compound	symmetry	functional	remark	magnetic moment per atom [μ_B/atom]
Pd2I5Br	P-1	r2SCAN+rVV10	-	0.00
BaIr	P4/mmm	r2SCAN	the magnetic order is undecided	0.27
BeMnCl₄	Cmcm	r2SCAN+U+rVV10	-	0.00
RbGd₂F₇	Fd-3m	PBE	-	0.00
Sn₂Sb₄Te₅	R-3m	PBE	-	0.00
Tl₃BiS₃	R3m	r2SCAN+rVV10	-	0.00
CoFeO2	I41/amd	r2SCAN+U	-	0.25
IrTeI	P6₃mc	r2SCAN+rVV10	-	0.00
KCuSc₂S₄	Cmcm	r2SCAN	-	0.00
ReCl₄	I4/mmm	r2SCAN+rVV10	-	0.00
BaCuN	C2/c	r2SCAN+rVV10	-	0.00
Mn₂PO₃N	Cm	r2SCAN+rVV10	-	0.00